Simulation summary

[r2SCAN+rVV10] methylated amorphous SiO2 with 2.8 Si-CH3/nm² and 1.4 OH/nm² (model of SiOCH), H2 adsorbed on a full inhibitor layer of pivalic acid (bound by tBuCOOH + OH* → C5H9O2* + H2O; 0.7 per nm²), 1.45 nm² surface unit cell (remark: one patch of a glass that a learned potential made; the slab may have a lower form): shortest distance from the molecule's H to the surface's O = 2.91 Å, net Bader charge of the adsorbed molecule = 0.00 e